SrGa2O4 (R-3m)
functional: HSE06
calculated band gap: 3.54 eV
experimental value: SrGa2O4 (phase not stated): optical gap = 4.7 eV (optical absorption)

KSmSe2 (R-3m)
functional: HSE06
remark: 4f levels left out
calculated band gap: 2.63 eV